Calculated properties

According to r2SCAN meta-GGA, the 14 O atoms (those within 4 Å of the defect) at an O vacancy (charge +2; the missing O was bonded to 3 In; nearest metals In at 2.3 Å, In at 2.5 Å, In at 2.7 Å, In at 3.2 Å and Ga at 3.5 Å) in amorphous InGaZnO4 cooled from the melt at 270 K/ps (remark: not checked against measurements; a learned potential made the glass; without the cell's charged background, about 0.2 eV higher per unit of positive charge) has a site-averaged initial-state O 1s CLBE shift relative to the same sites without the defect of -0.10 eV.